DFT results

GGA-PBE predicts that AuLi7O4 (R-3m) has an E_form of -1.5 eV atom⁻¹.
r²SCAN predicts that BaCaHf2O6 (P4/mmm) has an E_form of -3.6 eV atom⁻¹.
WC predicts that Ba2InPO6 (P4/mmm) (remark: doubtful: it includes the strain energy of another functional's geometry) has an E_form of -2.2 eV atom⁻¹.
GGA-PBEsol predicts that O₃SnZr (P4mm, No. 99) has an E_form of -2.5 eV atom⁻¹.
AM05 predicts that As₅Ba₁₀Br₄Cl (R3̄m, No. 166) (remark: doubtful: it includes the strain energy of another functional's geometry) has an E_form of -1.8 eV atom⁻¹.
DFT-LDA predicts that PtSi₂Zn (P3̄m1, No. 164) has an E_form of -0.2 eV atom⁻¹.
SevenNet-0+D3(BJ) (machine-learned potential) predicts that MgSn5O6 (P4mm) has an E_form of -1.5 eV atom⁻¹.
r²SCAN gives HfNbO₆Pb₂ (P4/mmm, No. 123) an E_form of -2.4 eV atom⁻¹.
PBE+U predicts that ScAg2CoF7 (Imma) has an E_form of -2.6 eV atom⁻¹.
rev-vdW-DF2 predicts that GeMgSeTe (P6̄m2, No. 187) has an E_form of -0.4 eV atom⁻¹.
As measured, AsGa (F-43m) has a formation enthalpy of -17 kcal/mol (298 K). PET-MAD-S 1.6 (machine-learned potential) predicts that AsGa (P4/mmm, No. 123) has an E_form of 0.3 eV atom⁻¹.
rev-vdW-DF2 gives AsHfNPb (P3m1, No. 156) an E_form of -0.6 eV atom⁻¹.
LAK predicts that Ge₃Se₄Sn (C2/m, No. 12) (remark: doubtful: it includes the strain energy of another functional's geometry) has an E_form of -0.1 eV atom⁻¹.
MACE-MPA-0 (machine-learned potential) predicts that a nanosheet of SeTeW has an E_form of -0.4 eV atom⁻¹.
vdW-DF-C09 gives Ag₂AuCl₃ (Cmcm, No. 63) an E_form of -0.5 eV atom⁻¹.
rVV10 predicts that V3Al (Pm-3n) has an E_form of -0.1 eV atom⁻¹.
GGA-PBE predicts that Hf2Al3C4 (P63/mmc) has an E_form of -0.5 eV atom⁻¹.
SevenNet-l3i5 (machine-learned potential) predicts that Ga₆Y (Pm3̄m, No. 221) has an E_form of 0.5 eV atom⁻¹.
GGA-PBE predicts that Cd4CF4 (I4/mmm) has an E_form of -1.2 eV atom⁻¹.
r²SCAN predicts that B2 TiPt (Pm-3m) (remark: doubtful: it includes the strain energy of another functional's geometry) has an E_form of -0.8 eV atom⁻¹.
r2SCAN+D3(BJ) predicts that InAlPSb (P3m1) (remark: doubtful: it includes the strain energy of another functional's geometry) has an E_form of -0.3 eV atom⁻¹.
r2SCAN+rVV10 gives Mo₃N₄Ti (P2/m, No. 10) (remark: doubtful: it includes the strain energy of another functional's geometry) an E_form of -0.9 eV atom⁻¹.
GGA-PBE predicts that AgNbO₆Sr₂ (Fm3̄m, No. 225) has an E_form of -2.1 eV atom⁻¹.
GGA-PBE predicts that AlTa3Co8 (P3m1) (remark: doubtful: it includes the strain energy of another functional's geometry) has an E_form of -0.2 eV atom⁻¹.
MS2 predicts that GaIr₃ (Pm3̄m, No. 221) (remark: doubtful: it includes the strain energy of another functional's geometry) has an E_form of 0.0 eV atom⁻¹.
MACE-MPA-0 (machine-learned potential) gives Ag₆Al₅GaO₁₂ (P3̄1m, No. 162) an E_form of -2.0 eV atom⁻¹.
GGA-PBE predicts that Ba₃GaO₇P (P6₃mc, No. 186) has an E_form of -2.6 eV atom⁻¹.
GGA-PBE gives O₈OsSb₂Ta (I4̄, No. 82) an E_form of -1.4 eV atom⁻¹.
GGA-PBEsol gives AlAs₃Ga₂ (Cm, No. 8) (remark: doubtful: it includes the strain energy of another functional's geometry) an E_form of -0.3 eV atom⁻¹.
GGA-PBEsol gives Fe₇Ni (C2/m, No. 12) (remark: doubtful: it includes the strain energy of another functional's geometry) an E_form of 0.0 eV atom⁻¹.
MACE-MPA-0 (machine-learned potential) gives AgAu₆In₂Pd (P3m1, No. 156) an E_form of -0.1 eV atom⁻¹.
rev-vdW-DF2 predicts that Sn2Si6C5Ge3 (P3m1) has an E_form of 0.3 eV atom⁻¹.